Calculated properties

orthorhombic Li$_4$NiN$_2$ in Immm, orthorhombic / r2SCAN meta-GGA (remark: not the ground state) / bulk modulus 53 GPa
tetragonal ordered TiFeCoAl$_{0.5}$Ga$_{0.5}$ in P$\bar{4}$m2, tetragonal / DFT (PBEsol) / bulk modulus 211 GPa
orthorhombic Mn$_5$Sn$_2$Si in Cmmm, orthorhombic / DFT (PBEsol) / bulk modulus 189 GPa
monoclinic AlB$_5$N$_3$P$_3$ in Cm, monoclinic / PET-OMAD-S (machine-learned potential) / bulk modulus 178 GPa
cubic ordered NiSi$_{1.5}$Ge$_{0.5}$ in Pn$\bar{3}$m, cubic / MACE-MPA-0 (machine-learned potential) / bulk modulus 141 GPa
rhombohedral In$_5$N$_2$As$_3$ in R3m, rhombohedral / PET-OMat-S (machine-learned potential) / bulk modulus 61 GPa
Zr5Fe in C2/m / SevenNet-l3i5 (machine-learned potential) / bulk modulus 89 GPa
Ag4Bi in C2/m, on the lattice of Ag4Sn / r2SCAN meta-GGA / bulk modulus 120 GPa